First-principles data

Formula, Symmetry, Case, Functional, Remark, Result
Cu48Sn15As, Fmm2, treated as non-magnetic, r2SCAN, -, calculated density 9.11 g/cm³; E_coh 3.70 eV/atom; DOS at E_F 0.241 per eV per atom
BaPd2In5, Immm, -, r2SCAN, -, magnetic moment per atom 0.00 μB/atom
Cu3Mn(BrO3)6, P-1, -, r2SCAN, -, shear modulus μ 15 GPa; elastic modulus (E) 37 GPa
Ca3PdN, Pm-3m, (100) surface, r2SCAN, -, surface energy σ 0.71 J m⁻²
Sr6YAl(BO3)6, R-3, (3-2-12) slab, "G0W0@r2SCAN, with the vacuum from r2SCAN", about 2.4 eV less on a face of like energy, G0W0 electron affinity 0.24 eV; ionisation energy of the most stable surface (G₀W₀) 8.22 eV
Ca3Pt4Al7, C2/m, -, r2SCAN, −1.77 eV on another face, OH adsorption energy using the regularized-restored SCAN (r²SCAN) functional -1.99 eV
Tl23Mg4AuCl32, Cmmm, -, HSEsol, -, average volume per atom 32.7 Å³/atom
ZrPd8, I4/mmm, -, r2SCAN, -, magnetic moment per atom 0.00 μB/atom
LaPt4In6, I-42m, -, r2SCAN+rVV10, -, formation energy from the elements -0.73 eV/atom
K3Ta(O2)4, I-42m, -, PBEsol, -, average volume per atom 15.0 Å³/atom
Bi4B6O15, C2/c, -, r2SCAN+rVV10, -, magnetic moment per atom 0.00 μB/atom
Ga4SnSb2Te, I-4, -, r2SCAN+rVV10, -, bulk modulus 51 GPa